First-principles data

When cubic (B1) AlN with 4.17% cation-site Si and 4.17% anion-site C substitution (fully relaxed, single Al<sub>46</sub>Si<sub>2</sub>C<sub>2</sub>N<sub>46</sub> SQS) is calculated with r2SCAN+rVV10, the ECN(Al) is 6.0, the average length of bonds to Al is 2.020 angstrom, the ECN(Si) is 5.9, the average length of bonds to Si is 1.956 angstrom, the ECN(C) is 5.9 and the average length of bonds to C is 1.986 angstrom.
When P-doped layered hexagonal AlN, held flat, with P on 2.08% of anion sites (no applied stress or strain, modeled with an Al<sub>48</sub>PN<sub>47</sub> cell) is calculated with r2SCAN+rVV10, the ECN(Al) is 4.6, the average length of bonds to Al is 1.949 angstrom, the ECN(N) is 4.6, the average length of bonds to N is 1.947 angstrom, the ECN(P) is 4.9 and the average length of bonds to P is 2.199 angstrom.
When AlN with 8.33% cation-site Y doping in the layered-hexagonal (h-BN-type) phase, layers held planar (in-plane lattice fixed to that of wurtzite (0001) at 0% biaxial strain, one Al<sub>44</sub>Y<sub>4</sub>N<sub>48</sub> special quasirandom structure) is calculated with r2SCAN+rVV10, the ECN(Al) is 3.5, the average length of bonds to Al is 1.831 angstrom, the ECN(Y) is 4.4, the average length of bonds to Y is 2.144 angstrom, the ECN(N) is 3.3 and the average length of bonds to N is 1.836 angstrom.
We ran r2SCAN+rVV10 on boron and gadolinium co-doped AlN, rocksalt phase, at 8.33% and 8.33% of the cation sites, respectively (fully relaxed, single Al<sub>40</sub>B<sub>4</sub>Gd<sub>4</sub>N<sub>48</sub> SQS) and found that its ECN(Al) is 5.4, its average length of bonds to Al is 2.023 angstrom, its ECN(Gd) is 5.7, its average length of bonds to Gd is 2.285 angstrom, its ECN(B) is 3.0 and its average length of bonds to B is 1.487 angstrom.